At the HSE06+D3 level, Cd6(OH)S5Cl in P21/m shows a calculated least direct gap of 2.34 eV, a calculated band gap with spin-orbit coupling of 2.33 eV, a density of 4.75 g/cm³ and an energy above competing phases of 31 meV/atom.